DFT results

| Compound | Symmetry | Case | Theory | Remark | Result |
|---|---|---|---|---|---|
| CdZn2SSe2 | Cm | - | PET-OMAD-S (machine-learned potential) | without LO-TO splitting | top zone-centre optical mode 299 cm-1 |
| SnPb4Ge5 | R3m | - | DFT (LDA) | - | theoretical bandgap energy 0.00 eV |
| La2Ni2Ga | No. 71 | cell parameters taken from Y2Ni2Ga | HISS | - | theoretical bandgap energy 0.00 eV |
| Li2CdSnBr6 | R3 | - | DFT-HSE06 | - | theoretical bandgap energy 3.33 eV |
| NbV7Ru4 | No. 8 | - | DFT-PBEsol | - | average volume per atom 13.4 Å³/atom |
| Li2HgSiSe2Te2 | Fmm2 | - | DFT-HSE06 | - | lattice constant a 8.362 Å; lattice parameter b 8.648 Å; c-axis lattice parameter 12.02 Å; density 5.009 g/cm3; ⟨dNN⟩ 2.464 Å; minimum first-shell distance around Hg 2.784 Å |
| La2YMoO6 | No. 1 | - | DFT-r2SCAN | not the ground state | average volume per atom 15.6 Å³/atom |
| Sn2O | P-3m1 | - | DFT-PBEsol | - | minimum optical phonon frequency ω_min at the Γ point (imaginary modes negative) -148.2 cm-1 |
| Hf4RhAu | P4/mmm | - | r2SCAN+SOC | - | average volume per atom 19.4 Å³/atom |
| K2NiF4-type dicalcium silicate | - | biaxially strained by +1% in the (100) plane | GLLB-SC | - | theoretical bandgap energy 8.04 eV |
| O1-nickel dioxide | No. 164 | +4.5% shear deformation between [11-20] and [0001] | RS-DDH | - | theoretical minimum direct band gap 2.498 eV |
| Li2BaAsP | No. 107 | - | DFT-PBEsol | - | isotropic shear modulus μ (Hill approximation) 39.02 GPa; aggregate Young's modulus Y (VRH) 90.43 GPa; elastic constant C11 107.0 GPa; elastic constant C12 23.82 GPa; elastic constant C13 20.37 GPa; elastic constant C33 65.72 GPa |
| Na4SeS | No. 123 | - | TPSS | - | energy relative to the composition-weighted average of Na2Se and Na2S in their Fm-3m forms 5.003 meV/atom |
| Ga4Al3N4As3 | No. 160 | - | TASK | - | mean density of states in a window of roughly ±0.4 eV centred on EF 0.050 states/eV per atom |
| NaBeP | No. 129 | - | DFT-PBEsol | - | average volume per atom 15.5 Å³/atom |
| Si2O3 (silicon sesquioxide) | No. 14 | - | DFT-HSE06 | - | theoretical minimum direct band gap 1.881 eV |